Calculated properties

| compound | space group | system | functional | remark | result | experiment |
|---|---|---|---|---|---|---|
| rhombohedral CsRbSrTe₂O₈ | No. 160 | - | r2SCAN+D3(BJ) | - | electron effective mass 0.50 mₑ | - |
| Hf3Ru2Ir | P4/mmm | - | GGA-PBEsol | - | formation enthalpy -0.79 eV per atom | - |
| hexagonal Tl | No. 194 | - | GGA-PBEsol | - | lattice parameter a 3.491 angstrom; unit cell dimension c 5.416 angstrom; volumetric mass density 11.87 g/cm³; average nearest-neighbor distance ⟨dNN⟩ 3.376 angstrom | a = 3.456, c = 5.531 Å (alpha, hcp, 293 K), density 11.8 g/cm³ (hcp, 293 K) |
| purple plague (AuAl2) | Fm-3m | -1% biaxial strain in the (111) plane | SCAN | - | DOS within ~0.2 eV of EF 0.288 states/eV per atom; average vF 11.30 10⁵ m/s; strain energy Es 2.609 meV per atom; mean in-plane stress σ∥ (positive = tensile) -2.197 GPa | - |
| monoclinic ordered Ni₄Sn₀.₅Ge₀.₅ | No. 12 | at the lattice parameters of Pd₈SnGe | rVV10 | - | calculated band gap 0.00 eV | - |
| Pt9Al2Ga | P-3m1 | - | HSE12s | - | DOS within ~0.4 eV of EF 0.486 states/eV per atom; maximum zone-centre phonon frequency ω_max of the modelled cell 233.3 cm⁻¹ | - |
| hexagonal Mg₄IrCuGe₂ | No. 187 | - | MACE-MPA-0 (machine-learned potential) | without LO-TO splitting | highest Γ-point phonon frequency 318 cm⁻¹ | - |
| rhombohedral TlNO₃ | No. 160 | - | GGA-PBEsol | - | electron effective mass 1.61 mₑ | - |
| hexagonal TiZrCGe | No. 187 | - | MACE-MPA-0 (machine-learned potential) | - | K0 147 GPa | - |
| Sc2InGaO6 | P-3m1 | - | GGA-PBEsol | - | εs 26.7 | - |
| Nb4W | P-1 | - | rMS-RPBEl | - | DOS within ~0.4 eV of EF 1.115 states/eV per atom | - |
| orthorhombic Sc₂SnO₅ | No. 36 | - | GGA-PBEsol | - | formation enthalpy -2.80 eV per atom | - |
| tetragonal MoV₂ | No. 141 | - | HISS | - | DOS within ~0.4 eV of EF 0.413 states/eV per atom; maximum zone-centre phonon frequency ω_max of the modelled cell 464.4 cm⁻¹ | - |
| KNaMg2Bi2 | P4mm | - | r²SCAN | - | lattice parameter a 4.803 angstrom; unit cell dimension c 8.168 angstrom; volumetric mass density 4.658 g/cm³; average nearest-neighbor distance ⟨dNN⟩ 3.154 angstrom | - |
| cubic PdGe | No. 198 | at 10 gigapascals | optB88-vdW | without LO-TO splitting | highest Γ-point phonon frequency 195 cm⁻¹ | - |
| tetragonal SrPdCl₄ | No. 140 | - | HSE | - | volumetric mass density 3.600 g/cm³; average nearest-neighbor distance ⟨dNN⟩ 2.434 angstrom; lattice parameter a 7.020 angstrom; unit cell dimension c 12.57 angstrom; average distance between Pd and its 4 nearest neighbours 2.316 angstrom | - |